First-principles data

At the DFT (r2SCAN) level, a-ZrO₂ covered by crystalline W₃Ir, with 4.5 interfacial O atoms per nm² (remark: a learned potential made the glass; this method failed its lab check) shows an effective work function of 4.557 eV.

According to DFT (r2SCAN), a-HfSiO₄ covered by Be₃Ni (remark: a learned potential made the glass; this method failed a lab check: effective work function on HfO₂) has an effective work function of 4.043 eV.

According to DFT (r2SCAN), a-ZrO₂ covered by crystalline Ta₃WC₄, with 4.5 interfacial O atoms per nm² (remark: a learned potential made the glass; this method failed its lab check) has an effective work function of 5.063 eV.

At the DFT (r2SCAN) level, a-HfO₂ covered by crystalline V₃NbC₄, with 7 interfacial O atoms per nm² (remark: a learned potential made the glass; this method failed its lab check) shows an effective work function of 4.566 eV.

According to DFT (r2SCAN), a-Al₂O₃ covered by largely disordered CuNb, with 7 interfacial O atoms per nm² (remark: a learned potential made the glass; this method failed its lab check) has an effective work function of 4.704 eV.

At the DFT (r2SCAN) level, a-HfO₂ covered by crystalline AuW, with 2 interfacial O atoms per nm² (remark: a learned potential made the glass; this method failed its lab check) shows an effective work function of 4.648 eV.

At the DFT (r2SCAN) level, largely disordered AgPb on amorphous HfO2 with 4.5 O/nm² between them (remark: a learned potential made the glass; this method failed its lab check) shows an effective work function of 4.904 eV.

According to DFT (r2SCAN), a-HfO₂ covered by In₃Cr (remark: a learned potential made the glass; this method failed a lab check: effective work function on HfO₂) has an effective work function of 3.820 eV.

At the DFT (r2SCAN) level, IrSi3 on amorphous ZrO2 (remark: a learned potential made the glass; this method failed a lab check: effective work function on HfO₂) shows an effective work function of 3.824 eV.

At the DFT (r2SCAN) level, a-ZrO₂ covered by RhSr (remark: a learned potential made the glass; this method failed a lab check: effective work function on HfO₂) shows an effective work function of 3.556 eV.

According to DFT (r2SCAN), a-Al₂O₃ covered by crystalline Re₃Ru, with 4.5 interfacial O atoms per nm² (remark: a learned potential made the glass; this method failed its lab check) has an effective work function of 5.099 eV.

At the DFT (r2SCAN) level, a-HfSiO₄ covered by largely disordered HfIr, with 7 interfacial O atoms per nm² (remark: a learned potential made the glass; this method failed its lab check) shows an effective work function of 4.220 eV.